Formula; Space group; Case; Theory; Remark; Result
Sc2GeS4; R-3m; -; r2SCAN+D3(BJ); without LO-TO splitting; highest-frequency Γ mode without LO–TO splitting 378 cm⁻¹
half-Heusler lithium zinc arsenide; F4̄3m; uniaxially strained by +2% along [110], zero transverse strain; WC; -; "energy relative to the unstrained structure 2.200 meV per atom; uniaxial stress (+ tensile, − compressive) 2.251 GPa"